First-principles data

[GGA-PBEsol] Si diffusion along the Σ3 (111)[1-10] symmetric tilt grain boundary in fcc Rh (remark: the same calculation in r2SCAN missed its lab check): E_segr vs the solute in its ground-state site in bulk Rh (<0 = bound) = -0.07 eV